Computed values

crystal & space group & case & theory & remark & result \\
\hline
Al adatom on Al-terminated L10 TiAl(001) & - & ideal bulk truncation, energetically most favorable termination & GGA-PBEsol & the same calculation in r2SCAN missed its lab check on pure metals' adatoms & migration energy barrier 0.86 eV; Arrhenius activation energy for diffusion (formation + migration), stoichiometric material at 300 °C 1.52 eV \\
monoclinic ZrO2 & P21/c & N migration by the vacancy mechanism, path: the lowest for long-range travel along one line, on O's site, paired with a vacancy of O, charge -1 & GGA-PBEsol & not checked against measurements & migration energy barrier 2.45 eV \\
aluminum adatom on the aluminum-terminated (0001) face of Zr$_4$Al$_3$ (P6/mmm) & - & ideal bulk truncation, energetically most favorable termination & RPBE & the same calculation in r2SCAN missed its lab check on pure metals' adatoms; may include the magnetism of the slab's underside; uses lower magnetic states in which it wasn't relaxed & migration energy barrier 0.54 eV; Arrhenius activation energy for diffusion (formation + migration), stoichiometric material at 300 °C 1.91 eV \\
NiSi & Pnma, #62 & $\mathrm{Au_{i}}$ diffusion, c > a > b & optB86b-vdW on r²SCAN geometries & not checked against measurements & E$_m$ along [010] 2.32 eV; activation energy for migration within the (100) plane 2.49 eV; activation energy for migration in three dimensions 2.60 eV; highest saddle-point energy along the Au diffusion path relative to bulk Au 4.49 eV \\